Computed values

With HISS, we obtain for V_N-Be_Al in w-aluminum nitride (μ_tot(q = +2) = 0 μB, μ_tot(q = +1) = 1 μB) (remark: this method missed its lab check) a double donor level (2+/+) above E_v of 2.10 eV and a double donor level (2+/+) below E_c of 4.52 eV.